DFT results

Formula, Symmetry, System, Method, Remark, Result, measured
MgZnO2, "P3m1, trigonal", temperature: 300, DFT-HSE06, -, lattice thermal conductivity in its best direction at 300 K by the Boltzmann equation in HSE06 55.18 W/(m K); mean lattice thermal conductivity with one isotope of each element at 300 K by the Boltzmann equation in HSE06 53.94 W/(m K); share of the heat-carrying phonons' scattering that is by four-phonon collisions at 300 K by the Boltzmann equation in HSE06 6.0 %; free path beyond which half of the heat is carried at 300 K by the Boltzmann equation in HSE06 98.3 nm; lattice thermal conductivity along a at 300 K by the Boltzmann equation in HSE06 55.18 W/(m K); lattice thermal conductivity along b at 300 K by the Boltzmann equation in HSE06 55.18 W/(m K), -
LuSnSbO6, "P312, trigonal", temperature: 300, DFT-HSE06, -, lattice thermal conductivity in its best direction at 300 K by the Boltzmann equation in HSE06 14.35 W/(m K); mean lattice thermal conductivity with one isotope of each element at 300 K by the Boltzmann equation in HSE06 13.60 W/(m K); share of the heat-carrying phonons' scattering that is by four-phonon collisions at 300 K by the Boltzmann equation in HSE06 3.9 %; free path beyond which half of the heat is carried at 300 K by the Boltzmann equation in HSE06 70.3 nm; lattice thermal conductivity along a at 300 K by the Boltzmann equation in HSE06 14.35 W/(m K); lattice thermal conductivity along b at 300 K by the Boltzmann equation in HSE06 14.35 W/(m K), -
BaCa2O3, "P-3m1, trigonal", temperature: 300, DFT-HSE06, -, lattice thermal conductivity in its best direction at 300 K by the Boltzmann equation in HSE06 4.12 W/(m K); mean lattice thermal conductivity with one isotope of each element at 300 K by the Boltzmann equation in HSE06 3.86 W/(m K); share of the heat-carrying phonons' scattering that is by four-phonon collisions at 300 K by the Boltzmann equation in HSE06 10.4 %; free path beyond which half of the heat is carried at 300 K by the Boltzmann equation in HSE06 8.5 nm; lattice thermal conductivity along a at 300 K by the Boltzmann equation in HSE06 4.12 W/(m K); lattice thermal conductivity along b at 300 K by the Boltzmann equation in HSE06 4.12 W/(m K), -
AgZnGaTe3, "C222_1, orthorhombic", temperature: 300, DFT-HSE06, -, lattice thermal conductivity in its best direction at 300 K by the Boltzmann equation in HSE06 3.48 W/(m K); mean lattice thermal conductivity with one isotope of each element at 300 K by the Boltzmann equation in HSE06 3.22 W/(m K); share of the heat-carrying phonons' scattering that is by four-phonon collisions at 300 K by the Boltzmann equation in HSE06 17.3 %; free path beyond which half of the heat is carried at 300 K by the Boltzmann equation in HSE06 148.4 nm; lattice thermal conductivity along a at 300 K by the Boltzmann equation in HSE06 3.20 W/(m K); lattice thermal conductivity along b at 300 K by the Boltzmann equation in HSE06 2.91 W/(m K), -
CdInSbTe, R3m, -, DFT-HSE06, -, lattice thermal conductivity in its best direction at 300 K by the Boltzmann equation in HSE06 6.72 W/(m K); rise in the lattice thermal conductivity in HSE06 at 300 K with one isotope of each element 1.14 %, -
chalcopyrite CdGeP2, "I-42d, tetragonal", temperature: 300, DFT-HSE06, -, lattice thermal conductivity in its best direction at 300 K by the Boltzmann equation in HSE06 15.55 W/(m K); mean lattice thermal conductivity with one isotope of each element at 300 K by the Boltzmann equation in HSE06 16.08 W/(m K); share of the heat-carrying phonons' scattering that is by four-phonon collisions at 300 K by the Boltzmann equation in HSE06 11.0 %; free path beyond which half of the heat is carried at 300 K by the Boltzmann equation in HSE06 395.8 nm; lattice thermal conductivity along a at 300 K by the Boltzmann equation in HSE06 15.50 W/(m K); lattice thermal conductivity along b at 300 K by the Boltzmann equation in HSE06 15.50 W/(m K), thermal conductivity 11 W/(m K) (298 K)
Lu2ZrO5, "Cmcm, orthorhombic", -, DFT-HSE06, -, lattice thermal conductivity in its best direction at 300 K by the Boltzmann equation in HSE06 14.19 W/(m K), -
BaMo2O4(PO4)2, P21/c, temperature: 300, DFT-HSE06, -, lattice thermal conductivity in its best direction at 300 K by the Boltzmann equation in HSE06 3.06 W/(m K); mean lattice thermal conductivity with one isotope of each element at 300 K by the Boltzmann equation in HSE06 2.04 W/(m K); share of the heat-carrying phonons' scattering that is by four-phonon collisions at 300 K by the Boltzmann equation in HSE06 12.7 %; free path beyond which half of the heat is carried at 300 K by the Boltzmann equation in HSE06 10.2 nm; lattice thermal conductivity along a at 300 K by the Boltzmann equation in HSE06 3.00 W/(m K); lattice thermal conductivity along b at 300 K by the Boltzmann equation in HSE06 1.54 W/(m K), -
Dy3Cu3Sb4, I-43d, -, DFT-HSE06, -, lattice thermal conductivity in its best direction at 300 K by the Boltzmann equation in HSE06 2.12 W/(m K), -
Li3TmS3, "R-3, rhombohedral", -, DFT-HSE06, -, lattice thermal conductivity in its best direction at 300 K by the Boltzmann equation in HSE06 3.89 W/(m K), -
Sc4TeS5, "C2/m, monoclinic", temperature: 300, DFT-HSE06, -, lattice thermal conductivity in its best direction at 300 K by the Boltzmann equation in HSE06 6.89 W/(m K); mean lattice thermal conductivity with one isotope of each element at 300 K by the Boltzmann equation in HSE06 4.28 W/(m K); share of the heat-carrying phonons' scattering that is by four-phonon collisions at 300 K by the Boltzmann equation in HSE06 7.1 %; free path beyond which half of the heat is carried at 300 K by the Boltzmann equation in HSE06 25.3 nm; lattice thermal conductivity along a at 300 K by the Boltzmann equation in HSE06 3.51 W/(m K); lattice thermal conductivity along b at 300 K by the Boltzmann equation in HSE06 6.89 W/(m K), -
InAlO3, "P6_3/mmc, hexagonal", -, DFT-HSE06, -, lattice thermal conductivity in its best direction at 300 K by the Boltzmann equation in HSE06 28.78 W/(m K); rise in the lattice thermal conductivity in HSE06 at 300 K with one isotope of each element 0.16 %, -
Sc2GeTe4, C2/m, temperature: 300, DFT-HSE06, -, lattice thermal conductivity in its best direction at 300 K by the Boltzmann equation in HSE06 1.45 W/(m K); mean lattice thermal conductivity with one isotope of each element at 300 K by the Boltzmann equation in HSE06 1.07 W/(m K); share of the heat-carrying phonons' scattering that is by four-phonon collisions at 300 K by the Boltzmann equation in HSE06 17.6 %; free path beyond which half of the heat is carried at 300 K by the Boltzmann equation in HSE06 11.5 nm; lattice thermal conductivity along a at 300 K by the Boltzmann equation in HSE06 0.77 W/(m K); lattice thermal conductivity along b at 300 K by the Boltzmann equation in HSE06 1.45 W/(m K), -
rhombohedral perovskite LaAlO3, -, -, DFT-HSE06, -, lattice thermal conductivity in its best direction at 300 K by the Boltzmann equation in HSE06 10.80 W/(m K), -
Ag2GaBSe4, I-4, -, DFT-HSE06, -, lattice thermal conductivity in its best direction at 300 K by the Boltzmann equation in HSE06 0.94 W/(m K), -
MgBeS2, "I-42d, tetragonal", -, DFT-HSE06, -, lattice thermal conductivity in its best direction at 300 K by the Boltzmann equation in HSE06 26.05 W/(m K), -
NiSeO4, "Cmcm, orthorhombic", temperature: 300, DFT-HSE06, without scattering by spins, lattice thermal conductivity in its best direction at 300 K by the Boltzmann equation in HSE06 9.49 W/(m K); mean lattice thermal conductivity with one isotope of each element at 300 K by the Boltzmann equation in HSE06 8.14 W/(m K); lattice thermal conductivity along a at 300 K by the Boltzmann equation in HSE06 9.49 W/(m K); lattice thermal conductivity along b at 300 K by the Boltzmann equation in HSE06 8.03 W/(m K); lattice thermal conductivity along c at 300 K by the Boltzmann equation in HSE06 6.55 W/(m K), -
ZnGa2GeN4, I-42m, -, DFT-HSE06, -, lattice thermal conductivity in its best direction at 300 K by the Boltzmann equation in HSE06 89.94 W/(m K), -
AgCd2InS4, "Cm, monoclinic", -, DFT-HSE06, -, lattice thermal conductivity in its best direction at 300 K by the Boltzmann equation in HSE06 2.66 W/(m K), -
Ca4ZrO6, "R-3c, rhombohedral", -, DFT-HSE06, -, lattice thermal conductivity in its best direction at 300 K by the Boltzmann equation in HSE06 2.94 W/(m K), -
GaAl3As4, "P-43m, cubic", -, DFT-HSE06, -, lattice thermal conductivity in its best direction at 300 K by the Boltzmann equation in HSE06 48.89 W/(m K), -
Ag2ZrTe3, C2/m, -, DFT-HSE06, -, lattice thermal conductivity in its best direction at 300 K by the Boltzmann equation in HSE06 1.05 W/(m K), -
defect chalcopyrite ZnGa2Se4, "I-4, tetragonal", -, DFT-HSE06, -, lattice thermal conductivity in its best direction at 300 K by the Boltzmann equation in HSE06 10.99 W/(m K), -
Y2CrSbO7, Imma, temperature: 300, DFT-HSE06, without scattering by spins, lattice thermal conductivity in its best direction at 300 K by the Boltzmann equation in HSE06 3.60 W/(m K); mean lattice thermal conductivity with one isotope of each element at 300 K by the Boltzmann equation in HSE06 3.17 W/(m K); lattice thermal conductivity along a at 300 K by the Boltzmann equation in HSE06 2.73 W/(m K); lattice thermal conductivity along b at 300 K by the Boltzmann equation in HSE06 3.60 W/(m K); lattice thermal conductivity along c at 300 K by the Boltzmann equation in HSE06 3.17 W/(m K), -